{"compound": "Si2N2O", "system": "recoiling Si atom, sinoite structure, axes c < b < a, bonded to 3 N and 1 O, 200-atom cell at 0 K, kicked about 3° off the line of one of its bonds, towards that neighbour, 3° from pointing at a bonded neighbour, 97° from the c axis, on a line that passes 0.1 Å from the O atom 1.6 Å ahead", "method": "r²SCAN molecular dynamics", "maximum displacement of the primary knock-on atom after a recoil of 11.9 eV [Å]": 0.57, "maximum displacement of the primary knock-on atom after a recoil of 14.3 eV [Å]": 0.61, "maximum displacement of the primary knock-on atom after a recoil of 17.2 eV [Å]": 0.65, "maximum displacement of the primary knock-on atom after a recoil of 20.6 eV [Å]": 0.70, "maximum displacement of the primary knock-on atom after a recoil of 24.8 eV [Å]": 1.01, "maximum displacement of the primary knock-on atom after a recoil of 29.7 eV [Å]": 1.02}
{"compound": "InGaZnO4", "system": "O recoil, layered structure with Ga/Zn ordering, lattice parameters b < a < c, bonded to 2 Ga and 2 Zn, 182-atom cell, 0 K, knock-on direction [-0.03 -1 -0.16], 44° away from the nearest bond direction, path passing 0.7 Å from the Ga atom 3.9 Å ahead", "method": "r²SCAN molecular dynamics", "remark": "may be off, as a trajectory didn't conserve energy well", "maximum displacement of the primary knock-on atom after a recoil of 15.7 eV [Å]": 3.46, "maximum displacement of the primary knock-on atom after a recoil of 17.2 eV [Å]": 4.98}
{"compound": "InGaAs2", "system": "recoiling Ga atom, CuAu-ordered zinc blende structure, bonded to 4 As, 144-atom cell at 0 K, kicked about 3° off [001], 55° from pointing at a bonded neighbour, on a line that passes 1.9 Å from the As atom 4.6 Å ahead", "method": "r²SCAN molecular dynamics", "maximum displacement of the primary knock-on atom after a recoil of 6.91 eV [Å]": 3.02, "maximum displacement of the primary knock-on atom after a recoil of 8.29 eV [Å]": 3.45, "maximum displacement of the primary knock-on atom after a recoil of 9.95 eV [Å]": 3.81, "maximum displacement of the primary knock-on atom after a recoil of 11.9 eV [Å]": 4.11, "maximum displacement of the primary knock-on atom after a recoil of 13.1 eV [Å]": 4.46, "maximum displacement of the primary knock-on atom after a recoil of 14.3 eV [Å]": 6.09}
{"compound": "SiC", "space_group": "P63mc", "system": "recoiling C atom, 4H polytype, on one of the polytype's inequivalent sites, bonded to 4 Si, 192-atom cell at 0 K, kicked about 3° off [0001], 68° from pointing at a bonded neighbour, on a line that passes 0.2 Å from the Si atom 3.1 Å ahead", "method": "r²SCAN molecular dynamics", "maximum displacement of the primary knock-on atom after a recoil of 97.2 eV [Å]": 3.36, "maximum displacement of the primary knock-on atom after a recoil of 106 eV [Å]": 4.92}